Simulation summary

Crystal  Symmetry  System  Functional  Remark  Result
BaPdN  P42/mmc  -  PBEsol  -  lowest zone-centre optic mode frequency (negative when imaginary) 70.47 1/cm
rhombohedral V2O3  -  uniaxial strain ∥ [0001]: +0.8%  r2SCAN+rVV10  -  magnetic moment per atom 0.80 μB per atom
rhombohedral Ga5PAs3Sb  R3m  -  PET-OMAD-S (machine-learned potential)  -  volume per atom 23.3 Å^3/atom
tetragonal CsNaCaH4  I4mm  -  PBEsol+D3(BJ)  -  heat of formation -0.32 eV atom⁻¹
monoclinic Zn2STe  C2  -  PBEsol  doubtful  static ε_r 10.9
monoclinic BaAs2P  C2/m  -  HSE06  doubtful: it includes the strain energy of another functional's geometry  heat of formation -0.75 eV atom⁻¹
monoclinic Ta10CoCu  C2/m  -  PBEsol  -  energy of mixing ΔE_mix (reference states: Ta5Cu and Ta5Co, both in space group Cmmm) 0.139 meV atom⁻¹; Poisson's ratio (Hill) 0.353; speed of sound (longitudinal, polycrystalline) 4.311 km/s; shear sound speed (polycrystalline) 2.053 km/s; elastic Debye temperature θ_D 269.5 K
tetragonal GaAlP2  P-4m2  strained +4.5% in shear between [100] and [001]  GFN1-xTB (tight binding)  -  strain-induced change in total energy 6.689 meV atom⁻¹; σ_shear 2.207 GPa